According to PET-MAD-S 1.6 (machine-learned potential), AlGaN2 (#156) (-1% biaxial strain in the (11-20) plane) has a strain energy per atom of 2.752 meV/atom and an average in-plane stress (tensile positive) of -4.064 GPa.